Simulation summary

diamond cubic silicon, Pt_Si-Te_Si complex, charge +1, spin 1/2, about Cs symmetry, nucleus: Si with 4 Si at 2.35 to 2.36 Å, 5.88 Å from the atom with the most spin, mean of 2 alike by hybrid DFT (HSE06) (remark: the isotropic part lacks core polarization) → ²⁹Si isotropic hf coupling (Axx + Ayy + Azz)/3 -23.7 MHz, b(²⁹Si) (A∥ = a + 2b) -4.12 MHz
4H-silicon carbide, B_C-Be_Si complex, 4H polytype, charge 0, spin 1/2, on the hexagonal site of Si and the quasi-cubic site of C, about Cs symmetry, nucleus: Si with 3 C at 1.87 to 1.90 Å and 1 B at 1.96 Å, 1.96 Å from the atom with the most spin, mean of 2 alike by hybrid DFT (HSE06) (remark: this charge is never the stable one; probably depends on the cell's size; the isotropic part lacks core polarization) → ²⁹Si isotropic hf coupling (Axx + Ayy + Azz)/3 3.95 MHz, b(²⁹Si) (A∥ = a + 2b) -7.22 MHz